First-principles data

Calculations on ZrN (P63/mmc) with PBEsol (remark: doubtful) yield a mean Fermi velocity of 4.754 10⁵ m/s.